Simulation summary

Within r2SCAN meta-GGA, Cu on the Si site in Si2CN4 [Aea2, #41] (remark: the spin is unsure) is found to have an on-site magnetic moment of Cu in the +2 charge state, integrated over the PAW sphere of 0.39 μ_B, an on-site magnetic moment of Cu in the 0 charge state, integrated over the PAW sphere of 0.85 μ_B, an on-site magnetic moment of Cu in the -1 charge state, integrated over the PAW sphere of 0.80 μ_B and an on-site magnetic moment of Cu in the -2 charge state, integrated over the PAW sphere of 0.61 μ_B.